DFT results

crystal  space group  method  calculated G0W0+SOC band-gap mismatch relative to a target of 1.7 eV [eV]
hexagonal NaSnAs  P63mc, #186  derived from G0W0 from r2SCAN (with r2SCAN's spin-orbit coupling added)  0.76
trigonal SrGaGeH  P3m1, #156  derived from G0W0 from r2SCAN (with r2SCAN's spin-orbit coupling added)  0.46
hexagonal Ba2Zn2As2O  P-6m2, #187  derived from G0W0 from r2SCAN (with r2SCAN's spin-orbit coupling added)  0.52